| Formula | Case | Theory | Remark | Arrhenius activation energy for product desorption into the gas phase at 250 °C [eV] | log10 of the rate coefficient for desorption of the gaseous product in s⁻¹ at 250 °C |
|---|---|---|---|---|---|
| amorphous SiO₂ surface with an OH density of 4.1 nm⁻² | reaction [C2H2N3]* + HfCl4 → Cl* + [C2H2N3]HfCl3 at a full inhibitor layer of 1,2,4-triazole (bound by triazole + OH* → C2H2N3* + H2O; 3.4 per nm²), 1.45 nm² cell, gas at 10 Pa | transition-state theory on ωB97M-V//r²SCAN+rVV10 | not checked against measurements; one patch of a glass that a learned potential made; the slab has a lower form; with estimated vibrations | 0.97 | 9.8 |